Simulation summary

rev-vdW-DF2 on r2SCAN+rVV10 geometries run on hydrogenated amorphous silicon carbonitride (SiCN:H) with 39% H (modelled as Si36N22C28H54), one H2O molecule, at one cell's bottleneck, centred 1.24 Å from the nearest atom of the undisturbed glass, closest contact H to N 1.76 Å (remark: not checked against measurements; the glass is a bond-switching model; for the intact gas, which may also react with the glass) finished: E_TS − E_gas for permeation (TS: highest point of the easiest path through the glass, gas: free-gas reference state) = 0.87 eV, percolation barrier for diffusion through the glass, measured from the deepest site = 1.57 eV
r2SCAN on r2SCAN+rVV10 geometries run on vitreous AlN, one Ne atom, diffusion bottleneck in one simulation cell, ring of 4 Al + 4 N, center 1.68 Å from the nearest unperturbed host atom, closest contact d(Ne–Al) = 2.04 Å (remark: not checked against measurements; a learned potential made the glass; bonds of the glass change) finished: E_TS − E_gas for permeation (TS: highest point of the easiest path through the glass, gas: free-gas reference state) = 4.02 eV, percolation barrier for diffusion through the glass, measured from the deepest site = 2.72 eV
r2SCAN on r2SCAN+rVV10 geometries run on vitreous SiO2, one N2 molecule, at one supercell's bottleneck, ringed by 8 Si and 8 O atoms and centred 2.04 Å from the nearest atom of the empty host, with a closest N–O contact of 2.59 Å (remark: not checked against measurements; a learned potential made the glass) finished: E_TS − E_gas for permeation (TS: highest point of the easiest path through the glass, gas: free-gas reference state) = 1.17 eV, percolation barrier for diffusion through the glass, measured from the deepest site = 1.27 eV
r2SCAN+rVV10 run on vitreous GeS2, one H2 molecule, at one supercell's bottleneck, ringed by 9 Ge and 9 S atoms and centred 2.64 Å from the nearest atom of the empty host, with a closest H–S contact of 2.81 Å (remark: not checked against measurements; a learned potential made the glass; one of the path's saddles is unconfirmed, so the barrier may be too low) finished: E_TS − E_gas for permeation (TS: highest point of the easiest path through the glass, gas: free-gas reference state) = 0.14 eV, percolation barrier for diffusion through the glass, measured from the deepest site = 0.24 eV, permeation-barrier zero-point correction ΔE_ZPE = 0.06 eV
r2SCAN on r2SCAN+rVV10 geometries run on PSG with a 1:8 P:Si atomic ratio (modeled as Si32P4O74), one CO2 molecule, at one supercell's bottleneck, ringed by 10 Si and 10 O atoms and centred 2.09 Å from the nearest atom of the empty host, with a closest C–O contact of 2.52 Å (remark: not checked against measurements; the glass is a bond-switching model) finished: E_TS − E_gas for permeation (TS: highest point of the easiest path through the glass, gas: free-gas reference state) = 1.01 eV, percolation barrier for diffusion through the glass, measured from the deepest site = 1.19 eV
r2SCAN on r2SCAN+rVV10 geometries run on a-SiOC (9 at.% C, H-free, Si42C10O64 supercell), one CH4 molecule (remark: not checked against measurements; the glass is a bond-switching model) finished: activation energy for permeation, from the gas phase to the top of the easiest path through the glass (median of 5 cells) = 1.44 eV, median migration energy E_m of 5 model cells (deepest site to the peak of the lowest-barrier path across the glass) = 1.54 eV
r2SCAN+rVV10 run on vitreous TiO2, one Ar atom, at one supercell's bottleneck, ringed by 5 Ti and 5 O atoms and centred 1.36 Å from the nearest atom of the empty host, with a closest Ar–O contact of 2.40 Å (remark: not checked against measurements; a learned potential made the glass) finished: E_TS − E_gas for permeation (TS: highest point of the easiest path through the glass, gas: free-gas reference state) = 3.88 eV, percolation barrier for diffusion through the glass, measured from the deepest site = 2.75 eV, permeation-barrier zero-point correction ΔE_ZPE = 0.03 eV
r2SCAN on r2SCAN+rVV10 geometries run on threefold-coordinated (sp²) amorphous BN, one Kr atom, diffusion bottleneck in one simulation cell, ring of 6 B + 6 N, center 1.77 Å from the nearest unperturbed host atom, closest contact d(Kr–B) = 2.45 Å (remark: not checked against measurements; the glass is a bond-switching model) finished: E_TS − E_gas for permeation (TS: highest point of the easiest path through the glass, gas: free-gas reference state) = 6.31 eV, percolation barrier for diffusion through the glass, measured from the deepest site = 6.40 eV
rev-vdW-DF2 on r2SCAN+rVV10 geometries run on vitreous Nb2O5, one He atom, at one supercell's bottleneck, ringed by 6 Nb and 6 O atoms and centred 2.08 Å from the nearest atom of the empty host, with a closest He–O contact of 2.35 Å (remark: not checked against measurements; a learned potential made the glass) finished: E_TS − E_gas for permeation (TS: highest point of the easiest path through the glass, gas: free-gas reference state) = 0.20 eV, percolation barrier for diffusion through the glass, measured from the deepest site = 0.26 eV
PBE0-D3(BJ) on r2SCAN+rVV10 geometries run on vitreous Al2SiO5, one H2 molecule, at one cell's limiting aperture, a ring window of 3 Al, 3 Si and 6 O atoms, centered 1.82 Å from the closest atom of the undeformed glass, nearest contact H–O 2.24 Å (remark: not checked against measurements; a learned potential made the glass; bonds of the glass change) finished: E_TS − E_gas for permeation (TS: highest point of the easiest path through the glass, gas: free-gas reference state) = 1.03 eV, percolation barrier for diffusion through the glass, measured from the deepest site = 1.25 eV
rev-vdW-DF2 on r2SCAN+rVV10 geometries run on organosilicate glass (SiCOH) with 25% of its bridges as Si-CH2-Si (Si32C16O48H32 model), one HCl molecule, at one cell's limiting aperture, a ring window of 9 Si, 3 C and 6 O atoms, centered 2.11 Å from the closest atom of the undeformed glass, nearest contact H–O 1.87 Å (remark: not checked against measurements; the glass is a bond-switching model; the top is approximate, as no saddle converged) finished: E_TS − E_gas for permeation (TS: highest point of the easiest path through the glass, gas: free-gas reference state) = 0.80 eV, percolation barrier for diffusion through the glass, measured from the deepest site = 1.24 eV
r2SCAN+rVV10 run on non-crystalline SiO2 with 1 mol of OH per 6 mol of Si (simulation cell Si36O75H6), one NH3 molecule, at one supercell's bottleneck, ringed by 10 Si and 10 O atoms and centred 2.37 Å from the nearest atom of the empty host, with a closest H–O contact of 1.88 Å (remark: not checked against measurements; the glass is a bond-switching model; a lower path may be missing) finished: E_TS − E_gas for permeation (TS: highest point of the easiest path through the glass, gas: free-gas reference state) = 0.19 eV, percolation barrier for diffusion through the glass, measured from the deepest site = 0.93 eV, permeation-barrier zero-point correction ΔE_ZPE = 0.10 eV
r2SCAN on r2SCAN+rVV10 geometries run on hydrogenated amorphous silicon carbide (SiC:H) with 42% H (modelled as Si40C44H60), one triplet O2 molecule (remark: not checked against measurements; the glass is a bond-switching model; the search can miss sites where the gas takes an electron or reacts; in some cells the gas is partly an ion, which semilocal DFT favours, or another electronic state may be lower) finished: activation energy for permeation, from the gas phase to the top of the easiest path through the glass (median of 5 cells) = 1.76 eV, median migration energy E_m of 5 model cells (deepest site to the peak of the lowest-barrier path across the glass) = 1.43 eV
r2SCAN+rVV10 run on organosilicate glass (SiCOH) with one methyl group to three Si (modelled as Si30C10O55H30), one Ne atom (remark: not checked against measurements; the glass is a bond-switching model) finished: activation energy for permeation, from the gas phase to the top of the easiest path through the glass (median of 5 cells) = 0.09 eV, zero-point-corrected permeation barrier (maximum along the most favorable pathway through the glass, referenced to the isolated gas-phase species, median of 5 simulation cells) = 0.11 eV, median migration energy E_m of 5 model cells (deepest site to the peak of the lowest-barrier path across the glass) = 0.24 eV, migration energy E_m including zero-point energy (highest point of the easiest path across the glass, relative to the most stable site, 5-cell median) = 0.25 eV
r2SCAN+rVV10 run on organosilicate glass (SiCOH) with two methyl groups to three Si (modelled as Si27C18O45H54), one CO2 molecule, at one cell's bottleneck, centred 1.95 Å from the nearest atom of the undisturbed glass, closest contact O to H 2.27 Å (remark: not checked against measurements; the glass is a bond-switching model) finished: E_TS − E_gas for permeation (TS: highest point of the easiest path through the glass, gas: free-gas reference state) = -0.10 eV, percolation barrier for diffusion through the glass, measured from the deepest site = 0.38 eV, permeation-barrier zero-point correction ΔE_ZPE = 0.02 eV
rev-vdW-DF2 on r2SCAN+rVV10 geometries run on amorphous fluorinated silicon oxide (SiOF) with 7 at.% fluorine (simulation cell Si36F8O68), one NO molecule, in the ring of 7 Si and 7 O atoms forming one cell's bottleneck, centred 2.09 Å from the nearest atom of the undisturbed network, closest approach 2.61 Å (O to O) (remark: not checked against measurements; the glass is a bond-switching model; the search can miss sites where the gas takes an electron or reacts) finished: E_TS − E_gas for permeation (TS: highest point of the easiest path through the glass, gas: free-gas reference state) = 0.50 eV, percolation barrier for diffusion through the glass, measured from the deepest site = 0.74 eV
r2SCAN+rVV10 run on silicon (amorphous, hydrogenated, 10 at.% H, cell formula H12Si108), one triplet O2 molecule, diffusion bottleneck in a single cell, its center 1.32 Å from the closest atom of the guest-free glass, closest contact d(O–H) = 2.11 Å (remark: not checked against measurements; a learned potential made the glass; the search can miss sites where the gas takes an electron or reacts; for the intact gas, which may also react with the glass; the gas reacts beyond the saddle; another electronic state may be lower) finished: E_TS − E_gas for permeation (TS: highest point of the easiest path through the glass, gas: free-gas reference state) = 1.21 eV, percolation barrier for diffusion through the glass, measured from the deepest site = 1.25 eV, permeation-barrier zero-point correction ΔE_ZPE = 0.03 eV
r2SCAN on r2SCAN+rVV10 geometries run on amorphous ZrO2, one Ne atom, at one cell's bottleneck, in a ring of 5 Zr and 5 O atoms, centred 1.61 Å from the nearest atom of the undisturbed glass, closest contact Ne to O 2.12 Å (remark: not checked against measurements; a learned potential made the glass; bonds of the glass change) finished: E_TS − E_gas for permeation (TS: highest point of the easiest path through the glass, gas: free-gas reference state) = 3.27 eV, percolation barrier for diffusion through the glass, measured from the deepest site = 2.82 eV
r2SCAN on r2SCAN+rVV10 geometries run on hydrogenated amorphous carbon (a-C:H) with 36% H (modelled as C96H54), one Ar atom, at one cell's bottleneck, in a ring of 27 C atoms, centred 1.47 Å from the nearest atom of the undisturbed glass, closest contact Ar to H 2.23 Å (remark: not checked against measurements; the glass is a bond-switching model) finished: E_TS − E_gas for permeation (TS: highest point of the easiest path through the glass, gas: free-gas reference state) = 2.33 eV, percolation barrier for diffusion through the glass, measured from the deepest site = 1.82 eV
r2SCAN+rVV10 run on amorphous InGaZnO4, one He atom, at one cell's bottleneck, in a ring of 3 Ga, 2 In, 1 Zn and 6 O atoms, centred 1.22 Å from the nearest atom of the undisturbed glass, closest contact He to O 2.02 Å (remark: not checked against measurements; a learned potential made the glass; bonds of the glass change) finished: E_TS − E_gas for permeation (TS: highest point of the easiest path through the glass, gas: free-gas reference state) = 1.49 eV, percolation barrier for diffusion through the glass, measured from the deepest site = 1.43 eV, permeation-barrier zero-point correction ΔE_ZPE = 0.07 eV
PBE0-D3(BJ) on r2SCAN+rVV10 geometries run on amorphous SiOCN with 11% H (modelled as Si40O40N18C10H14), one CO2 molecule, at one cell's bottleneck, in a ring of 10 Si, 3 C and 7 O atoms, centred 1.48 Å from the nearest atom of the undisturbed glass, closest contact O to H 2.06 Å (remark: not checked against measurements; the glass is a bond-switching model; for the intact gas, which may also react with the glass) finished: E_TS − E_gas for permeation (TS: highest point of the easiest path through the glass, gas: free-gas reference state) = 0.68 eV, percolation barrier for diffusion through the glass, measured from the deepest site = 1.20 eV
rev-vdW-DF2 on r2SCAN+rVV10 geometries run on amorphous Si4O5N2, one Xe atom, at one cell's bottleneck, in a ring of 8 Si, 3 N and 5 O atoms, centred 1.74 Å from the nearest atom of the undisturbed glass, closest contact Xe to O 2.68 Å (remark: not checked against measurements; a learned potential made the glass) finished: E_TS − E_gas for permeation (TS: highest point of the easiest path through the glass, gas: free-gas reference state) = 2.66 eV, percolation barrier for diffusion through the glass, measured from the deepest site = 2.18 eV
r2SCAN on r2SCAN+rVV10 geometries run on a-SiCN:H with 21 at.% H (modeled as Si46N32C26H28), one NO molecule, migration bottleneck in a single cell, within a ring of 11 Si, 7 C and 4 N, nearest atom of the unperturbed glass 1.89 Å from the center, O–H the shortest contact at 2.05 Å (remark: not checked against measurements; the glass is a bond-switching model; the search can miss sites where the gas takes an electron or reacts; for the intact gas, which may also react with the glass) finished: E_TS − E_gas for permeation (TS: highest point of the easiest path through the glass, gas: free-gas reference state) = 0.56 eV, percolation barrier for diffusion through the glass, measured from the deepest site = 0.66 eV
PBE0-D3(BJ) on r2SCAN+rVV10 geometries run on hydrogenated amorphous silicon nitride (SiN:H) with 20% H (modelled as Si44N62H26), one N2 molecule (remark: not checked against measurements; the glass is a bond-switching model; for the intact gas, which may also react with the glass) finished: activation energy for permeation, from the gas phase to the top of the easiest path through the glass (median of 5 cells) = 2.83 eV, median migration energy E_m of 5 model cells (deepest site to the peak of the lowest-barrier path across the glass) = 2.46 eV